Y2Pd5Au5 (C2/m)
functional: r2SCAN
ε_2 at 0.5 eV excluding the intraband (Drude) term: 61
ε_2 at 0.75 eV excluding the intraband (Drude) term: 38
ε_2 at 1 eV excluding the intraband (Drude) term: 27
ε_2 at 1.25 eV excluding the intraband (Drude) term: 24
ε_2 at 1.5 eV excluding the intraband (Drude) term: 21
ε_2 at 2 eV excluding the intraband (Drude) term: 18

GaAg₆Mg (P4/mmm, No. 123)
functional: r2SCAN
ε_2 at 3 eV excluding the intraband (Drude) term: 6.2
ε_2 at 5 eV excluding the intraband (Drude) term: 3.4

CuCaSrTe₃ (Cmcm, No. 63)
functional: r2SCAN+rVV10
ε_2 at 0.5 eV excluding the intraband (Drude) term: 17
ε_2 at 0.75 eV excluding the intraband (Drude) term: 17
ε_2 at 1 eV excluding the intraband (Drude) term: 10
ε_2 at 1.25 eV excluding the intraband (Drude) term: 3.5
ε_2 at 1.5 eV excluding the intraband (Drude) term: 1.9
ε_2 at 2 eV excluding the intraband (Drude) term: 0.51

Ta8N (P42/mnm)
functional: r2SCAN
ε_2 at 0.5 eV excluding the intraband (Drude) term: 78
ε_2 at 0.75 eV excluding the intraband (Drude) term: 39
ε_2 at 1 eV excluding the intraband (Drude) term: 28
ε_2 at 1.25 eV excluding the intraband (Drude) term: 23
ε_2 at 1.5 eV excluding the intraband (Drude) term: 24
ε_2 at 2 eV excluding the intraband (Drude) term: 20

CaHf2Zr3N6 (C2/m)
functional: r2SCAN
ε_2 at 3 eV excluding the intraband (Drude) term: 1.8
ε_2 at 5 eV excluding the intraband (Drude) term: 4.3

La5Si3C (P63/mcm)
functional: r2SCAN
ε_2 at 0.5 eV excluding the intraband (Drude) term: 26
ε_2 at 0.75 eV excluding the intraband (Drude) term: 22
ε_2 at 1 eV excluding the intraband (Drude) term: 26
ε_2 at 1.25 eV excluding the intraband (Drude) term: 20
ε_2 at 1.5 eV excluding the intraband (Drude) term: 16
ε_2 at 2 eV excluding the intraband (Drude) term: 17

NiNb₂Se₄S₂ (C2/m, No. 12)
functional: r2SCAN+rVV10
ε_2 at 0.5 eV excluding the intraband (Drude) term: 11
ε_2 at 0.75 eV excluding the intraband (Drude) term: 7.3
ε_2 at 1 eV excluding the intraband (Drude) term: 5.1
ε_2 at 1.25 eV excluding the intraband (Drude) term: 7.6
ε_2 at 1.5 eV excluding the intraband (Drude) term: 5.5
ε_2 at 2 eV excluding the intraband (Drude) term: 9.9

Hf3ZrSb2P2 (P3m1)
functional: r2SCAN
ε_2 at 3 eV excluding the intraband (Drude) term: 17
ε_2 at 5 eV excluding the intraband (Drude) term: 9.0